Calculated properties

Formula  Symmetry  System  Theory  Remark  Result
CuAl2-type NiTa2(101) slab  I4/mcm, #140  5.8 Å film  PBE  -  density of states within about 0.2 eV of the Fermi level 1.181 states/eV per atom
Fe6Mn  C2/m, #12  -  PBE  doubtful  density of states within about 0.2 eV of the Fermi level 1.259 states/eV per atom; spin polarisation near the Fermi level 7.47 %; largest spin moment on one atom 1.797 μB